Computed values

[SOGGA] Ti3MoSi4 (Pmmm): calculated band gap = 0.0 eV